First-principles data

Within r2SCAN+rVV10 on r2SCAN geometries, one impact of a neutral 25 eV Ar atom on H-terminated Si(111) with 7.8 H per nm² replaced by F (incident along the normal, on a line that passes 1.72 Å from F 1.6 Å above the top and 1.72 Å from Si at the top, slab at 0 K) (remark: not checked against measurements; the slab is thin for this impact; one trajectory, not a mean) is found to have a lasting energy change (of the relaxed slab and whatever left it, at rest, over the untouched slab and the free projectile) of 7.54 eV.
One impact of a neutral 5 eV Cl atom on amorphous SiO2 with 1.4 free OH per nm² (incident along the normal, on a line that passes 0.34 Å from O 0.6 Å below the top and 1.46 Å from Si 1.2 Å below the top, slab at 0 K) was studied in PBEsol on r2SCAN geometries (remark: not checked against measurements; one trajectory, not a mean; a learned potential made the glass), where its lasting energy change (of the relaxed slab holding the Cl and whatever left it, at rest, over the untouched slab and the free projectile) equals -0.61 eV.
One impact of a neutral 25 eV Ar atom on clean Al(111) surface (incident along the normal, aimed at a point 0.1 Å from the highest Al atom, on a line that passes 0.10 Å from Al at the top and 1.54 Å from Al 2.5 Å below the top, slab at 0 K) was studied in RPBE on r2SCAN geometries (remark: not checked against measurements; one trajectory, not a mean), where its lasting energy change (of the relaxed slab and whatever left it, at rest, over the untouched slab and the free projectile) equals 2.21 eV.